Task: estimate the RPBE//r²SCAN+rVV10 result for the reaction Hf* + 4 F* + H(Me2amd)(g) → Hf vacancy + HfF3(Me2amd)(g) + HF(g) (Me2amd = N,N'-dimethylacetamidinate) at a top Hf atom (originally bonded to 6 F; already out on the surface, 6.3 Å from its lattice site) on fluorinated (1̄11) surface of monoclinic HfO₂ with 18.3 F atoms per nm² (in a rebuilt form of the surface, 1.31 nm² cell) (remark: r2SCAN+rVV10 missed its lab check on which materials etch; the surface has many rebuilt forms, and lower ones may exist; the surface is metastable, as it has a lower form).
Answer: overall reaction energy per atom removed 1.36 eV